Simulation summary

amorphous Si28B6P4O75 (BPSG, 3 B : 2 P : 14 Si), one NO molecule, at one cell's bottleneck, in a ring of 5 Si, 1 B, 1 P and 7 O atoms, centred 2.21 Å from the nearest atom of the undisturbed glass, closest contact N to B 2.52 Å
functional: transition-state theory on r2SCAN+rVV10
remark: not checked against measurements; the glass is a bond-switching model; the search can miss sites where the gas takes an electron or reacts; uncertain by an order of magnitude or more; a real film may be far more permeable
log10 of the permeability in mol/(m s Pa) (that cell's, dilute gas, 25 °C): -22.7
log10 of the permeability in mol/(m s Pa) (that cell's, dilute gas, 200 °C): -20.0
log10 of the permeability in mol/(m s Pa) (that cell's, dilute gas, 400 °C): -18.5
log10 of the permeability in mol/(m s Pa) (that cell's, dilute gas, 900 °C): -16.9

amorphous phase of Si2N2O, one H2 molecule
functional: transition-state theory on rev-vdW-DF2 on r2SCAN+rVV10 geometries
remark: not checked against measurements; a learned potential made the glass; uncertain by an order of magnitude or more; a real film may be far more permeable
log10 of the permeability in mol/(m s Pa) (dilute gas, 25 °C, median over 5 cells): -35.6
log10 of the permeability in mol/(m s Pa) (dilute gas, 200 °C, median over 5 cells): -27.4
log10 of the permeability in mol/(m s Pa) (dilute gas, 400 °C, median over 5 cells): -23.2
log10 of the permeability in mol/(m s Pa) (dilute gas, 900 °C, median over 5 cells): -19.0

OSG network (SiCOH) of composition Si27C18O45H54 with 1.5 silicon atoms per CH3 group, one N2 molecule, at one cell's bottleneck, centred 2 Å from the nearest atom of the undisturbed glass, closest contact N to H 2.61 Å
functional: transition-state theory on r2SCAN+rVV10
remark: not checked against measurements; the glass is a bond-switching model; the top is approximate, as no saddle converged; uncertain by an order of magnitude or more; a real film may be far more permeable
log10 of the permeability in mol/(m s Pa) (that cell's, dilute gas, 25 °C): -15.1
log10 of the permeability in mol/(m s Pa) (that cell's, dilute gas, 200 °C): -14.6
log10 of the permeability in mol/(m s Pa) (that cell's, dilute gas, 400 °C): -14.3

hydrogenated amorphous silicon carbonitride (SiCN:H) with 21% H (modelled as Si46N32C26H28), one NO molecule, at one cell's bottleneck, centred 1.83 Å from the nearest atom of the undisturbed glass, closest contact O to H 1.93 Å
functional: transition-state theory on r2SCAN+rVV10
remark: not checked against measurements; the glass is a bond-switching model; the search can miss sites where the gas takes an electron or reacts; for the intact gas, which may also react with the glass; the gas reacts beyond the saddle; uncertain by an order of magnitude or more; a real film may be far more permeable
log10 of the permeability in mol/(m s Pa) (that cell's, dilute gas, 25 °C): -31.6
log10 of the permeability in mol/(m s Pa) (that cell's, dilute gas, 200 °C): -25.7
log10 of the permeability in mol/(m s Pa) (that cell's, dilute gas, 400 °C): -22.7

amorphous phase of SiO2, one triplet O2 molecule, at one cell's bottleneck, in a ring of 8 Si and 8 O atoms, centred 2.06 Å from the nearest atom of the undisturbed glass, closest contact O to O 2.56 Å
functional: transition-state theory on r2SCAN+rVV10
remark: not checked against measurements; a learned potential made the glass; the search can miss sites where the gas takes an electron or reacts; uncertain by an order of magnitude or more
log10 of the permeability in mol/(m s Pa) (that cell's, dilute gas, 25 °C): -26.5
log10 of the permeability in mol/(m s Pa) (that cell's, dilute gas, 200 °C): -22.4
log10 of the permeability in mol/(m s Pa) (that cell's, dilute gas, 400 °C): -20.2
log10 of the permeability in mol/(m s Pa) (that cell's, dilute gas, 900 °C): -17.9

organosilicate glass (SiCOH) with CH3/Si = 1/3 (Si30C10O55H30 model), one H2O molecule, at one cell's bottleneck, centred 0.85 Å from the nearest atom of the undisturbed glass, closest contact H to O 1.95 Å
functional: transition-state theory on r2SCAN+rVV10
remark: not checked against measurements; the glass is a bond-switching model; a lower path may be missing; uncertain by an order of magnitude or more; a real film may be far more permeable
log10 of the permeability in mol/(m s Pa) (that cell's, dilute gas, 200 °C): -15.0
log10 of the permeability in mol/(m s Pa) (that cell's, dilute gas, 400 °C): -14.7

amorphous organosilicate dielectric (SiCOH) containing one -CH3 group per silicon atom (simulated as Si22C22O33H66), one triplet O2 molecule, at one cell's bottleneck, centred 1.68 Å from the nearest atom of the undisturbed glass, closest contact O to H 2.18 Å
functional: transition-state theory on r2SCAN+rVV10
remark: not checked against measurements; the glass is a bond-switching model; the search can miss sites where the gas takes an electron or reacts; what the saddle joins is unconfirmed; the barrier is only a lower bound for its path; a lower path may be missing; the top is approximate, as no saddle converged; uncertain by an order of magnitude or more; a real film may be far more permeable
log10 of the permeability in mol/(m s Pa) (that cell's, dilute gas, 25 °C): -20.7
log10 of the permeability in mol/(m s Pa) (that cell's, dilute gas, 200 °C): -18.5
log10 of the permeability in mol/(m s Pa) (that cell's, dilute gas, 400 °C): -17.3

amorphous phase of Ta2O5, one Ar atom, at one cell's bottleneck, in a ring of 5 Ta and 5 O atoms, centred 1.35 Å from the nearest atom of the undisturbed glass, closest contact Ar to O 2.48 Å
functional: transition-state theory on r2SCAN+rVV10
remark: not checked against measurements; a learned potential made the glass; bonds of the glass change; uncertain by an order of magnitude or more; a real film may be far more permeable
log10 of the permeability in mol/(m s Pa) (that cell's, dilute gas, 25 °C): -74.7
log10 of the permeability in mol/(m s Pa) (that cell's, dilute gas, 200 °C): -52.4
log10 of the permeability in mol/(m s Pa) (that cell's, dilute gas, 400 °C): -41.2